r2SCAN meta-GGA gives a (1 1 0) slab of Sc-Au-Al compound ScAu$_2$Al (Fm$\bar{3}$m, #225) (slab: large) a r²SCAN adsorption energy of H of -0.36 eV, a CO adsorption energy using the regularized-restored SCAN (r²SCAN) functional of -1.41 eV and a r²SCAN adsorption energy difference ΔE_H − ΔE_CO of 1.04 eV. r2SCAN meta-GGA gives a (3 1 0) slab of copper iridium oxide Cu$_3$Ir$_4$O$_{12}$ (Im$\bar{3}$, #204) a r²SCAN adsorption energy of H of -1.58 eV, a CH$_3$ adsorption energy using the regularized-restored SCAN (r²SCAN) functional of -0.40 eV and a r²SCAN adsorption energy difference ΔE_H − ΔE_CH$_3$ of -1.18 eV. r2SCAN meta-GGA gives the (001) surface of MgHf3Zn2Al18 (Pmm2) a r²SCAN adsorption energy of H of -0.21 eV, a r²SCAN adsorption energy of N of -1.55 eV and a hydrogen adsorption energy minus nitrogen adsorption energy with the r2SCAN meta-GGA functional of 1.34 eV. r2SCAN meta-GGA predicts that a (1 1 0) slab of titanium nickel antimonide TiNiSb (F$\bar{4}$3m, #216) has a r²SCAN adsorption energy of H of -0.88 eV, a r²SCAN adsorption energy of N of -1.85 eV and a hydrogen adsorption energy minus nitrogen adsorption energy with the r2SCAN meta-GGA functional of 0.97 eV. r2SCAN meta-GGA predicts that the (10$\bar{1}$0) InNb$_6$Se$_5$Te$_3$ surface (P$\bar{6}$, #174) has a r²SCAN adsorption energy of H of -1.11 eV, a r²SCAN adsorption energy of N of -1.99 eV and a hydrogen adsorption energy minus nitrogen adsorption energy with the r2SCAN meta-GGA functional of 0.89 eV. r2SCAN meta-GGA gives the Cu₄Te₂SeS (112) surface (I4̄2m, tetragonal) (slab: large) a r²SCAN adsorption energy of H of -0.54 eV, an OOH adsorption energy using the regularized-restored SCAN (r²SCAN) functional of 4.12 eV and a r²SCAN adsorption energy difference ΔE_H − ΔE_OOH of -4.66 eV. r2SCAN meta-GGA gives a (1 0 3) slab of Zr-Ga compound ZrGa$_2$ (Imma, #74) (slab: large) a r²SCAN adsorption energy of H of -0.44 eV. r2SCAN meta-GGA predicts that a (10$\bar{1}$0) slab of zirconium iodide ZrI$_3$ (P6$_3$/mcm, #193) (slab: large) has a r²SCAN adsorption energy of H of 0.31 eV, a CO adsorption energy using the regularized-restored SCAN (r²SCAN) functional of -0.06 eV and a r²SCAN adsorption energy difference ΔE_H − ΔE_CO of 0.36 eV. r2SCAN meta-GGA gives a (2 1 0) slab of hafnium nickel silicide HfNiSi (Pnma, #62) (slab: large) a r²SCAN adsorption energy of H of -0.97 eV. r2SCAN meta-GGA gives the (001) surface of CaNiRuB2 (I-4m2) a r²SCAN adsorption energy of H of -0.62 eV, a CH$_3$ adsorption energy using the regularized-restored SCAN (r²SCAN) functional of 0.07 eV and a r²SCAN adsorption energy difference ΔE_H − ΔE_CH$_3$ of -0.69 eV. r2SCAN meta-GGA gives a (1 1 0) slab of Hf-Zr-Pd compound HfZr$_3$Pd$_2$ (Fd$\bar{3}$m, #227) a r²SCAN adsorption energy of H of -1.31 eV. r2SCAN meta-GGA predicts that a (1 0 1) slab of platinum germanide Pt$_3$Ge (I4/mcm, #140) (slab: large) has a r²SCAN adsorption energy of H of -0.61 eV, a r²SCAN adsorption energy of S of -1.58 eV and a hydrogen adsorption energy minus sulfur adsorption energy with the r2SCAN meta-GGA functional of 0.97 eV. r2SCAN meta-GGA gives the (210) surface of CoAs (Pnma) (slab: large) a r²SCAN adsorption energy of H of -0.20 eV, a r²SCAN adsorption energy of S of -0.57 eV and a hydrogen adsorption energy minus sulfur adsorption energy with the r2SCAN meta-GGA functional of 0.36 eV. r2SCAN meta-GGA gives the (001) surface of Ru6PdPt6Cu3Au5 (Cm) (slab: large) a r²SCAN adsorption energy of H of -0.07 eV, an OOH adsorption energy using the regularized-restored SCAN (r²SCAN) functional of 4.30 eV and a r²SCAN adsorption energy difference ΔE_H − ΔE_OOH of -4.37 eV. r2SCAN meta-GGA predicts that a (0 1 0) slab of manganese nitride MnN (Cm, #8) has a r²SCAN adsorption energy of H of -0.77 eV. r2SCAN meta-GGA predicts that the strontium copper silicide SrCu$_2$Si$_2$ (I4/mmm, #139) (slab: large) has a r²SCAN adsorption energy of H of -0.59 eV. r2SCAN meta-GGA gives the K-Ag-In compound K$_2$Ag$_3$In (Pmma, #51) a r²SCAN adsorption energy of H of -0.26 eV, a CO adsorption energy using the regularized-restored SCAN (r²SCAN) functional of -0.42 eV and a r²SCAN adsorption energy difference ΔE_H − ΔE_CO of 0.15 eV. r2SCAN meta-GGA gives the (0001) LiNi$_2$SbTe$_2$ surface (P6$_3$/mmc, #194) (slab: large) a r²SCAN adsorption energy of H of 0.17 eV. r2SCAN meta-GGA gives a (1 0 5) slab of Ni-Pd compound NiPd$_4$ (I4/mmm, #139) a r²SCAN adsorption energy of H of -0.52 eV, a r²SCAN adsorption energy of O of 0.55 eV and a hydrogen adsorption energy minus oxygen adsorption energy with the r2SCAN meta-GGA functional of -1.07 eV. r2SCAN meta-GGA predicts that a (10$\bar{1}$1) slab of Ni-Hg-Pb compound NiHg$_3$Pb (R$\bar{3}$m, #166) (slab: large) has a r²SCAN adsorption energy of H of -0.08 eV, a CO adsorption energy using the regularized-restored SCAN (r²SCAN) functional of -1.50 eV and a r²SCAN adsorption energy difference ΔE_H − ΔE_CO of 1.41 eV. r2SCAN meta-GGA gives the (0 0 1) Cu$_6$SSe$_3$ surface (Cmm2, #35) (slab: large) a r²SCAN adsorption energy of H of 0.25 eV, a CO adsorption energy using the regularized-restored SCAN (r²SCAN) functional of -0.97 eV and a r²SCAN adsorption energy difference ΔE_H − ΔE_CO of 1.22 eV. r2SCAN meta-GGA predicts that a (11$\bar{2}$0) slab of Rh-In-Bi compound Rh$_2$InBi$_2$ (P$\bar{3}$m1, #164) (slab: large) has a r²SCAN adsorption energy of H of -0.28 eV, a r²SCAN adsorption energy of S of -0.86 eV and a hydrogen adsorption energy minus sulfur adsorption energy with the r2SCAN meta-GGA functional of 0.58 eV. r2SCAN meta-GGA predicts that a (0 0 1) slab of nickel platinum boride Ni$_3$Pt$_7$B (Cmcm, #63) (slab: large) has a r²SCAN adsorption energy of H of -0.57 eV, an OH adsorption energy using the regularized-restored SCAN (r²SCAN) functional of -1.30 eV and a r²SCAN adsorption energy difference ΔE_H − ΔE_OH of 0.73 eV. r2SCAN meta-GGA gives the (110) surface of TaFeRu2 (Fm-3m) (slab: large) a r²SCAN adsorption energy of H of -0.85 eV. r2SCAN meta-GGA predicts that a (1 1 0) slab of Pd-Pb-Bi compound Pd$_3$Pb$_3$Bi$_4$ (I422, #97) (slab: large) has a r²SCAN adsorption energy of H of -0.10 eV, a CO adsorption energy using the regularized-restored SCAN (r²SCAN) functional of -0.95 eV and a r²SCAN adsorption energy difference ΔE_H − ΔE_CO of 0.86 eV. r2SCAN meta-GGA gives a (0 1 0) slab of molybdenum gallium silicide Mo$_3$GaSi$_5$ (Fmm2, #42) a r²SCAN adsorption energy of H of -0.19 eV. r2SCAN meta-GGA predicts that a (10$\bar{1}$0) slab of niobium selenide Nb$_3$Se$_4$ (P6$_3$/m, #176) (slab: large) has a r²SCAN adsorption energy of H of -1.00 eV. r2SCAN meta-GGA gives a (1 1 0) slab of Cu-Ga compound Cu$_3$Ga (Fm$\bar{3}$m, #225) a r²SCAN adsorption energy of H of -0.34 eV, a r²SCAN adsorption energy of S of -1.34 eV and a hydrogen adsorption energy minus sulfur adsorption energy with the r2SCAN meta-GGA functional of 1.00 eV. r2SCAN meta-GGA predicts that a (0 0 1) slab of Mn-Fe-Co-Al compound MnFe$_7$Co$_3$Al (Pmm2, #25) (slab: large) has a r²SCAN adsorption energy of H of 0.03 eV, a r²SCAN adsorption energy of N of -1.24 eV and a hydrogen adsorption energy minus nitrogen adsorption energy with the r2SCAN meta-GGA functional of 1.27 eV. r2SCAN meta-GGA gives a (0 0 1) slab of Ni-Pb-Bi compound Ni$_2$Pb$_3$Bi$_4$ (Pmn2$_1$, #31) (slab: large) a r²SCAN adsorption energy of H of 0.49 eV. r2SCAN meta-GGA gives a (1 0 3) slab of Mn-Fe-Al compound Mn$_2$FeAl$_3$ (P4/mmm, #123) (slab: large) a r²SCAN adsorption energy of H of -0.50 eV.